Relaxed structures from a DFT study of CH adsorbed on Si-terminated IrSi(011) (axes b < a < c) precovered with 7.6 Si per nm²

They can include metastable forms and reference structures, such as a clean host or a free molecule. Learned potentials proposed many of the starting structures, and made any amorphous part.

A slab (CHIr48Si60), relaxed in rev-vdW-DF2 with the first 48 atoms held:
110
Lattice="13.176 0 0 -5.5698 11.9409 0 0 0 22.5" pbc="T T F"
Si 6.923 2.416 6
Si -0.296 2.818 6
Si 2.237 5.401 6
Si 8.194 5.803 6
Si -2.449 8.386 6
Si 3.507 8.788 6
Si 6.04 11.371 6
Si -1.179 11.774 6
Ir 0.398 0.6 6.788
Ir 4.62 2.107 6.788
Ir 8.888 3.585 6.788
Ir -0.066 5.092 6.788
Ir 4.201 6.571 6.788
Ir 8.423 8.078 6.788
Ir -0.485 9.556 6.788
Ir 3.737 11.063 6.788
Ir 6.696 0.194 7.05
Ir 10.963 1.672 7.05
Ir 2.009 3.179 7.05
Ir 6.277 4.657 7.05
Ir -2.677 6.164 7.05
Ir 1.59 7.643 7.05
Ir 5.812 9.15 7.05
Ir -3.096 10.628 7.05
Si 2.703 0.961 7.837
Si 8.66 1.364 7.837
Si 11.193 3.947 7.837
Si 3.973 4.349 7.837
Si 6.506 6.932 7.837
Si -0.713 7.334 7.837
Si 1.82 9.917 7.837
Si 7.777 10.319 7.837
Si 12.434 0.724 8.916
Si 5.215 1.126 8.916
Si 7.747 3.709 8.916
Si 0.528 4.111 8.916
Si 3.061 6.694 8.916
Si 9.018 7.096 8.916
Si -1.625 9.68 8.916
Si 4.331 10.082 8.916
Ir 10.131 0.415 9.704
Ir 1.222 1.894 9.704
Ir 5.444 3.401 9.704
Ir 9.712 4.879 9.704
Ir 0.758 6.386 9.704
Ir 5.025 7.864 9.704
Ir -3.929 9.371 9.704
Ir 0.339 10.849 9.704
Ir 3.311 0.004 10.034
Ir 7.525 1.51 9.96
Ir -1.371 2.988 10.022
Ir 2.85 4.505 9.967
Ir -1.841 7.486 9.95
Ir 2.431 8.961 10.032
Ir 6.65 10.477 9.964
Ir 7.119 5.98 10.068
Si 3.51 2.302 10.744
Si 9.532 2.645 10.677
Si -1.162 5.278 10.736
Si 4.837 5.631 10.733
Si 7.315 8.283 10.739
Si 0.147 8.617 10.699
Si 2.625 11.258 10.748
Si -4.538 11.602 10.719
Si 0.064 2.024 11.815
Si 6.012 2.509 11.839
Si 8.565 4.974 11.844
Si 1.341 5.48 11.841
Si 3.884 7.981 11.819
Si -3.355 8.459 11.834
Si -0.809 10.983 11.807
Si 5.148 11.464 11.839
Ir -2.638 6.188 12.54
Ir 6.723 0.246 12.629
Ir 2.046 3.234 12.591
Ir 5.857 9.206 12.589
Ir 8.301 2.668 12.698
Ir 3.632 5.715 12.819
Ir -1.064 8.692 12.776
Ir 7.431 11.69 12.804
Ir 4.088 1.258 12.908
Ir 10.985 1.732 12.9
Ir -0.605 4.228 12.916
Ir 6.309 4.697 12.947
Ir 7.89 7.213 12.896
Ir 1.609 7.688 12.869
Ir 3.216 10.203 12.894
Ir -3.069 10.678 12.893
Si 1.766 1.008 13.577
Si 5.585 6.971 13.621
Si 0.891 9.947 13.552
Si 9.079 0.501 13.705
Si 10.242 3.97 13.683
Si -0.313 6.471 13.702
Si 8.217 9.448 13.736
Si 4.415 3.472 13.771
Si 9.354 6.428 14.622
Si 5.391 0.2 14.685
Si 0.699 3.179 14.67
Si 7.618 3.772 14.705
Si 4.519 9.146 14.671
Si -1.696 10.014 14.745
Si 12.232 1.001 14.806
Si 2.833 6.975 14.808
Si 2.749 4.46 15.015
Si 6.569 10.422 15.016
Si 7.464 1.382 15.146
Si -1.789 7.594 15.129
C 9.248 4.622 15.239
H 9.628 4.406 16.246

A slab (CHIr48Si60), relaxed in rev-vdW-DF2 with the first 48 atoms held:
110
Lattice="13.176 0 0 -5.5698 11.9409 0 0 0 22.5" pbc="T T F"
Si 6.923 2.416 6
Si -0.296 2.818 6
Si 2.237 5.401 6
Si 8.194 5.803 6
Si -2.449 8.386 6
Si 3.507 8.788 6
Si 6.04 11.371 6
Si -1.179 11.774 6
Ir 0.398 0.6 6.788
Ir 4.62 2.107 6.788
Ir 8.888 3.585 6.788
Ir -0.066 5.092 6.788
Ir 4.201 6.571 6.788
Ir 8.423 8.078 6.788
Ir -0.485 9.556 6.788
Ir 3.737 11.063 6.788
Ir 6.696 0.194 7.05
Ir 10.963 1.672 7.05
Ir 2.009 3.179 7.05
Ir 6.277 4.657 7.05
Ir -2.677 6.164 7.05
Ir 1.59 7.643 7.05
Ir 5.812 9.15 7.05
Ir -3.096 10.628 7.05
Si 2.703 0.961 7.837
Si 8.66 1.364 7.837
Si 11.193 3.947 7.837
Si 3.973 4.349 7.837
Si 6.506 6.932 7.837
Si -0.713 7.334 7.837
Si 1.82 9.917 7.837
Si 7.777 10.319 7.837
Si 12.434 0.724 8.916
Si 5.215 1.126 8.916
Si 7.747 3.709 8.916
Si 0.528 4.111 8.916
Si 3.061 6.694 8.916
Si 9.018 7.096 8.916
Si -1.625 9.68 8.916
Si 4.331 10.082 8.916
Ir 10.131 0.415 9.704
Ir 1.222 1.894 9.704
Ir 5.444 3.401 9.704
Ir 9.712 4.879 9.704
Ir 0.758 6.386 9.704
Ir 5.025 7.864 9.704
Ir -3.929 9.371 9.704
Ir 0.339 10.849 9.704
Ir 7.529 1.504 9.929
Ir 2.852 4.514 9.938
Ir -1.838 7.488 9.945
Ir -1.389 2.98 10.036
Ir 7.109 5.968 10.027
Ir 2.423 8.951 10.02
Ir 6.647 10.475 9.963
Ir -2.27 11.924 10.013
Si 3.526 2.291 10.654
Si -1.158 5.281 10.734
Si 7.318 8.266 10.738
Si 0.15 8.603 10.718
Si 2.647 11.246 10.732
Si -4.552 11.593 10.726
Si 9.5 2.631 10.751
Si 4.825 5.627 10.764
Si 0.004 1.984 11.811
Si 6.065 2.483 11.803
Si 8.564 4.989 11.839
Si 1.346 5.488 11.844
Si 3.866 8.007 11.815
Si -3.346 8.456 11.829
Si -0.829 10.915 11.787
Si 5.134 11.499 11.863
Ir 2.031 3.171 12.428
Ir 6.727 0.249 12.511
Ir -2.61 6.22 12.516
Ir 5.852 9.206 12.587
Ir 4.052 1.152 12.768
Ir 8.331 2.771 12.807
Ir 6.266 4.7 12.806
Ir -1.038 8.706 12.814
Ir 7.416 11.688 12.829
Ir -0.577 4.216 12.892
Ir 3.599 5.704 12.896
Ir 7.894 7.188 12.889
Ir 1.628 7.698 12.912
Ir 3.208 10.248 12.917
Ir -3.104 10.645 12.868
Ir 10.972 1.741 12.984
Si 4.312 3.395 13.513
Si 1.768 1.01 13.567
Si 5.581 6.98 13.556
Si 0.89 9.974 13.594
Si 10.234 4.035 13.675
Si 8.207 9.41 13.74
Si 9.033 0.547 13.769
Si -0.249 6.439 13.757
Si 5.343 0.111 14.589
Si 0.898 3.273 14.613
Si 9.227 6.089 14.658
Si 4.549 9.216 14.661
Si 12.291 1.026 14.846
Si 2.955 7.141 14.842
Si -1.88 9.951 14.809
Si 7.239 1.534 14.908
Si -1.965 7.421 14.908
Si 6.31 3.878 15.075
Si 2.9 4.697 15.139
Si 6.622 10.44 15.069
C 4.429 3.596 15.434
H 4.234 2.74 16.097
